DFT results

LAK on r²SCAN geometries predicts that an O atom (bonded to 2 In and 2 Ga; to 2 In and 1 Ga without the defect; 2.57 Å from the defect) at an O vacancy holding one H (charge -1; as H on metal; the missing O was bonded to 2 In and 2 Ga; nearest metals In at 1.6 Å, In at 2.0 Å, Ga at 2.2 Å, Ga at 3.0 Å and Ga at 3.3 Å) in amorphous In-Ga mixed oxide with a molar In-to-Ga ratio of 2:1 (remark: such values missed their lab check; a learned potential made the glass; it may ionize in a larger cell; metals trap two of the electrons, and in HSE06 such forms are almost never as stable as charge +1; includes a lasting rearrangement of the glass) has a quadrupole coupling C_Q of ¹⁷O of 2.58 MHz.

LAK on r²SCAN geometries predicts that an O atom (bonded to 4 Zn at 1.90 to 2.06 Å) in amorphous In-Zn mixed oxide with a molar In-to-Zn ratio of 1:5 (defect-free, quenched sample 6) (remark: such values missed their lab check; a learned potential made the glass) has a quadrupole coupling C_Q of ¹⁷O of -2.58 MHz.

LAK on r²SCAN geometries predicts that an O atom (bonded to 1 Ga and 3 Zn; 3.85 Å from the defect) at interstitial H (charge +1; as a hydroxyl; nearest metals Zn at 2.5 Å, Zn at 2.5 Å, Zn at 2.6 Å, Zn at 2.8 Å and Zn at 2.9 Å) in amorphous Ga-Zn mixed oxide with a molar Ga-to-Zn ratio of 1:5 (remark: such values missed their lab check; a learned potential made the glass; includes a lasting rearrangement of the glass; the sign means little, as η is near 1) has a quadrupole coupling C_Q of ¹⁷O of 2.94 MHz.

HSE06 on r²SCAN geometries gives an O atom (neighbours Ga at 1.87 Å (which has 3 O), Zn at 2.08 Å (4 O), In at 2.17 Å (5 O), Ga at 2.29 Å (5 O); 2.87 Å from the defect) at an O vacancy holding two H (charge 0; as two H on metals; the missing O was bonded to 3 Ga; nearest metals Ga at 2.1 Å, Ga at 2.3 Å, Ga at 2.9 Å, Zn at 3.0 Å and Ga at 3.2 Å) in non-crystalline In–Ga–Zn oxide with [In]:[Ga]:[Zn] = 1:4:1 (remark: such values missed their lab check; a learned potential made the glass; includes a lasting rearrangement of the glass) a quadrupole coupling C_Q of ¹⁷O of 2.98 MHz and a field-gradient asymmetry η of 0.37.

HSE06 on r²SCAN geometries gives an O atom (bonded to 1 In, 1 Ga and 2 Zn; 3.86 Å from the defect) at interstitial H (charge -1; as a hydroxyl; nearest metals Ga at 2.3 Å, Ga at 2.4 Å, In at 2.8 Å, In at 2.8 Å and Zn at 2.9 Å) in non-crystalline In–Ga–Zn oxide with [In]:[Ga]:[Zn] = 1:1:2 (remark: such values missed their lab check; a learned potential made the glass; it may ionize in a larger cell; metals trap two of the electrons, and in HSE06 such forms are almost never as stable as charge +1; includes a lasting rearrangement of the glass) a quadrupole coupling C_Q of ¹⁷O of 3.08 MHz.

r²SCAN gives an O atom (bonded to 2 In and 1 Ga; 2.76 Å from the defect) at interstitial H (charge -1; as H on metal; nearest metals In at 2.0 Å, In at 2.0 Å, Ga at 2.6 Å, Zn at 3.2 Å and In at 3.3 Å) in non-crystalline In–Ga–Zn oxide with [In]:[Ga]:[Zn] = 2:3:1 (remark: such values missed their lab check; a learned potential made the glass; usually not the lowest form at this charge) a quadrupole coupling C_Q of ¹⁷O of 2.79 MHz and a field-gradient asymmetry η of 0.56.

HSE06 on r²SCAN geometries predicts that an O atom (bonded to 3 Ga; 2.59 Å from the defect) at an O vacancy holding two H (charge 0; as two H on metals; the missing O was bonded to 2 Ga and 1 Zn; nearest metals Ga at 1.7 Å, Ga at 1.9 Å, Zn at 2.0 Å, Ga at 3.0 Å and Ga at 3.2 Å) in amorphous Ga-Zn mixed oxide with a molar Ga-to-Zn ratio of 5:1 (remark: such values missed their lab check; a learned potential made the glass) has a quadrupole coupling C_Q of ¹⁷O of 6.52 MHz.

r²SCAN gives an O atom (neighbours Zn at 1.97 Å (which has 5 O), Zn at 2.03 Å (4 O), Zn at 2.04 Å (4 O), Zn at 2.06 Å (4 O), Zn at 2.50 Å (5 O); 2.85 Å from the defect) at an O vacancy holding one H (charge -1; as H on metal; the missing O was bonded to 4 Zn; nearest metals Zn at 1.7 Å, Zn at 1.8 Å, Zn at 2.3 Å, Zn at 3.2 Å and Zn at 3.4 Å) in amorphous In-Zn mixed oxide with a molar In-to-Zn ratio of 1:2 (remark: such values missed their lab check; a learned potential made the glass; it may ionize in a larger cell; metals trap two of the electrons, and in HSE06 such forms are almost never as stable as charge +1; includes a lasting rearrangement of the glass) a quadrupole coupling C_Q of ¹⁷O of -2.23 MHz and a field-gradient asymmetry η of 0.28.

LAK on r²SCAN geometries gives an O atom (bonded to 3 Ga at 1.88 to 1.93 Å) in amorphous In-Ga mixed oxide with a molar In-to-Ga ratio of 1:2 (defect-free, quenched sample 7) (remark: such values missed their lab check; a learned potential made the glass) a quadrupole coupling C_Q of ¹⁷O of 6.07 MHz.

r²SCAN gives an O atom (bonded to 1 In and 2 Ga; 3.02 Å from the defect) at an O vacancy holding two H (charge +2; as one H on metal and a hydroxyl; the missing O was bonded to 3 Ga; nearest metals Ga at 1.8 Å, Ga at 2.1 Å, Ga at 2.1 Å, Ga at 3.1 Å and Ga at 3.6 Å) in amorphous In-Ga mixed oxide with a molar In-to-Ga ratio of 1:5 (remark: such values missed their lab check; a learned potential made the glass) a quadrupole coupling C_Q of ¹⁷O of 5.36 MHz and a field-gradient asymmetry η of 0.40.

r²SCAN with semicore states predicts that an O atom (bonded to 4 In at 2.08 to 2.27 Å) in amorphous In-Zn mixed oxide with a molar In-to-Zn ratio of 5:1 (defect-free, quenched sample 5) (remark: such values missed their lab check; a learned potential made the glass; the sign means little, as η is near 1) has a quadrupole coupling C_Q of ¹⁷O of -2.60 MHz.

HSE06 on r²SCAN geometries gives an O atom (bonded to 3 In; to 3 In and 1 Ga without the defect; 3.20 Å from the defect) at an O vacancy (charge +2; the missing O was bonded to 2 In and 2 Ga; nearest metals Ga at 2.2 Å, Ga at 2.3 Å, In at 2.3 Å, In at 2.4 Å and Ga at 3.6 Å) in amorphous In-Ga oxide (In:Ga = 3:1) (remark: such values missed their lab check; a learned potential made the glass) a quadrupole coupling C_Q of ¹⁷O of 4.82 MHz.

r²SCAN with semicore states gives an O atom (bonded to 3 In and 1 Zn at 2.02 to 2.21 Å) in amorphous In-Ga-Zn oxide (In:Ga:Zn = 3:2:1) (defect-free, quenched sample 4) (remark: such values missed their lab check; a learned potential made the glass) a quadrupole coupling C_Q of ¹⁷O of 1.58 MHz.

r²SCAN predicts that an O atom (bonded to 2 In and 1 Ga; 2.72 Å from the defect) at interstitial H (charge -1; as H on metal; nearest metals Zn at 1.6 Å, In at 2.4 Å, Ga at 2.9 Å, In at 3.0 Å and In at 3.0 Å) in non-crystalline In–Ga–Zn oxide with [In]:[Ga]:[Zn] = 4:1:1 (remark: such values missed their lab check; a learned potential made the glass; usually not the lowest form at this charge) has a quadrupole coupling C_Q of ¹⁷O of 3.24 MHz and a field-gradient asymmetry η of 0.78.

HSE06 on r²SCAN geometries predicts that an O atom (bonded to 1 In, 1 Ga and 1 Zn; 3.60 Å from the defect) at interstitial H (charge +1; as a hydroxyl; nearest metals Ga at 2.4 Å, Ga at 2.5 Å, In at 2.6 Å, Ga at 2.7 Å and In at 3.0 Å) in non-crystalline In–Ga–Zn oxide with [In]:[Ga]:[Zn] = 1:2:1 (remark: such values missed their lab check; a learned potential made the glass) has a quadrupole coupling C_Q of ¹⁷O of 5.61 MHz.

r²SCAN predicts that an O atom (bonded to 1 In, 1 Ga and 1 Zn; 2.79 Å from the defect) at an O vacancy with one H 3.9 Å away (charge -1; as H on metal; the missing O was bonded to 2 Ga and 1 Zn; the metals nearest to the vacant site are Zn at 1.2 Å, Ga at 1.8 Å, Ga at 2.2 Å, Zn at 3.1 Å and Zn at 3.6 Å) in non-crystalline In–Ga–Zn oxide with [In]:[Ga]:[Zn] = 1:3:2 (remark: such values missed their lab check; a learned potential made the glass; metals trap two of the electrons, and in HSE06 such forms are almost never as stable as charge +1; includes a lasting rearrangement of the glass) has a quadrupole coupling C_Q of ¹⁷O of 4.46 MHz and a field-gradient asymmetry η of 0.37.